Task: estimate the HSE06 hybrid DFT result for vacant O site near the junction of HfO2 with the (001) surface of Ge (1.2 Å into the amorphous HfO2 from interface 1, the upper (001) face of Ge against HfO2, at a site bonded to 1 Ge + 1 Hf) (remark: one site in one model; this method missed its lab check).
Answer: isotropic HFCC (73Ge) of the atom with the largest spin population, charge state +1 -436.6 MHz